| formula | symmetry | case | functional | remark | result |
|---|---|---|---|---|---|
| Ru3Pt2Ni(11-20) surface | P3m1, trigonal | 5.4 Å thick film | r²SCAN | - | work function Φ 4.8 eV |
| ilmenite-type zinc metatitanate(10-11) surface | - | 16.7 Å thick film | PBEsol | - | specific surface energy 1.2 J/m² |
| BaZn2Sb2 | P4/nmm, tetragonal | - | HSE06 | - | computed E_gap 0.0 eV |
| MgAuCu2 | P4/mmm | neutral Mg-on-Au antisite, 32-atom cell, from the pure elements | AM05 | doubtful: it includes the strain energy of another functional's geometry | defect formation energy 0.9 eV |
| ZrSeTe | P6_3mc, hexagonal | - | r2SCAN+D3(BJ) | - | average volume per atom 29 Å³ per atom |
| Ti3WZn2 | P4/mmm, tetragonal | Ga-for-Zn substitution, 1-in-8 replacement | LDA | doubtful: it includes the strain energy of another functional's geometry | ΔE_sub -0.8 eV |
| ordered AgGaS0.5Te1.5 | C2, monoclinic | - | r²SCAN | - | elastic-constant Debye temperature TD 195.6 K |
| Sr2CaP4 | Cc, monoclinic | neutral native Ca interstitial, cell size N_atoms = 28 | TASK | - | computed largest Eg near the Fermi energy 0.760 eV; computed ε(lowest unoccupied) − ε(highest occupied) 0.760 eV |